Calculated properties

formula	case	theory	shortest cobalt-copper distance [Å]	normal expansion relative to the clean grain boundary [Å]
Co at the Σ13 (510)[001] symmetric tilt grain boundary in fcc Cu	substituting for Cu, 1.02 solute atoms per nm²	r2SCAN meta-GGA	2.58	-0.01